Simulation summary

Compound	Symmetry	Method	Result
Fe₂Ni₂PdPt₂	C2/m	r2SCAN meta-GGA	normalized volume derivative of the magnetic moment, (V/M)(dM/dV) 0.49; hydrostatic bulk modulus 206 GPa
LaMn₆Ga₂Sn₄	P6/mmm	r2SCAN meta-GGA	magnetic moment per atom 0.00 μ_B/atom